DFT results

TeS7 (space group P2_1/c), light: 450, lifetime: 1, gap: HSE06, bands: semilocal; AMSET (on r2SCAN's bands); electron mobility μn in the solar cell: 15.9 cm²/(V s); hole drift mobility in the PV cell: 4.5 cm²/(V s)
MgHg2Se3 (space group Imm2); AMSET (on r2SCAN's bands); electron mobility μn in the solar cell: 516.8 cm²/(V s); hole drift mobility in the PV cell: 16.0 cm²/(V s)